{"formula": "clean Cu(111) single-crystal surface", "case": "ordered monolayer of the phosphonic acid C8H19O3P (R-PO(OH)2 → RPO3* + H2, R = octyl), packing density 3.64 molecules/nm², 1 per supercell", "xc": "optB88-vdW on rev-vdW-DF2 geometries", "remark": "not checked against measurements; noisy by about 0.05 eV", "work function of the uncoated surface [eV]": 5.08}